First-principles data

Calculations on non-defect Zn-O bond near the interface of a-InGa3Zn2O8 covered by a-Al2O3 (0.5 Å into the amorphous InGa3Zn2O8 from interface 2, total charge 0, reaction: Zn-O + H2 → Zn-H + H-O) with r2SCAN+rVV10 (remark: one path at one site in one model; the H2 is bound to the site; the start is hardly a minimum; not checked against measurements) yield an energy of the reaction-path starting point relative to the neutral site and H2 at infinite separation of 1.04 eV.